monoclinic HfO2 in P21/c, Cd on Hf's site, net spin 1 μB at charge -1 and 0 μB at charge -2 by HSE06 hybrid DFT (remark: one charge is never the lowest (negative U); the carrier changes its orbital on the way; the host also self-traps holes; such barriers missed their lab check, and real ones can be far lower) → Marcus capture barrier (hole capture at charge -2) 0.00 eV
diamond cubic Si in Fd-3m, interstitial Be, net spin 1 μB at charge +1 and 0 μB at charge 0, in a metastable form at charge 0 by HISS (remark: such barriers missed their lab check, and real ones can be far lower) → Marcus capture barrier (electron capture at charge +1) 0.14 eV
4H-CSi, V_Si, Si_k site, net magnetic moment 2 μB when the charge is -2 and 1 μB when it is -3 by HSE06 hybrid DFT (remark: the carrier changes its orbital on the way; such barriers missed their lab check, and real ones can be far lower) → Marcus capture barrier (electron capture at charge -2) 0.01 eV
quartz (O2Si) in No. 154, Cr_Si, net spin moment: 1 μB for charge +1, 2 μB for charge 0 by DD-r2SCAN (remark: such barriers missed their lab check, and real ones can be far lower) → Marcus capture barrier (hole capture at charge 0) 0.20 eV